According to r²SCAN+SOC, a (010) slab of orthorhombic TaSn2 (Fddd, No. 70) (d_slab = 4.9 Å) has a near-Fermi-level density of states (DOS, window half-width ≈ 0.2 eV) of 0.680 states/eV per atom. According to hybrid DFT (HSE06), a (101) slab of tetragonal Ta5Fe (P4/mmm, No. 123) (d_slab = 6.0 Å) (remark: doubtful: it includes the strain energy of another functional's geometry) has a surface energy of 2.9 J m-2. According to rVV10, trigonal ordered NiSe0.5S1.5 (P-3m1, No. 164) has a near-Fermi-level density of states (DOS, window half-width ≈ 0.4 eV) of 0.460 states/eV per atom, a G_Hill of 29.31 GPa, a Hill-averaged Young's modulus of 76.15 GPa, a c11 of 172.6 GPa, a c12 of 57.49 GPa and a c13 of 36.01 GPa. At the PET-OMAD-S (machine-learned potential) level, monoclinic Ta2V2C3 (C2/m, No. 12) shows a formation energy from the elements of -0.7 eV atom⁻¹. According to DFT (r2SCAN), orthorhombic Sc4Sb3Se (Cmmm, No. 65) has a near-Fermi-level density of states (DOS, window half-width ≈ 0.4 eV) of 0.331 states/eV per atom. At the DFT-PBEsol level, neutral V_Pd in cubic Pd3Bi2S2 (I2_13, No. 199) (28-atom supercell) shows a near-Fermi-level density of states (DOS, window half-width ≈ 0.4 eV) of 0.316 states/eV per atom. At the DFT (r2SCAN) level, monoclinic TiCu9 (C2/m, No. 12) shows an avg. distance from Cu to its 12 NNs of 2.564 angstrom. According to DFT (r2SCAN), orthorhombic ordered PbS0.25Se0.25Te0.5 (Pmmm, No. 47) has a volume per atom of 32 Å³ per atom.